MgZr3C (Pm-3m, No. 221) was studied in PBEsol, where its heat of formation equals -0.4 eV/atom.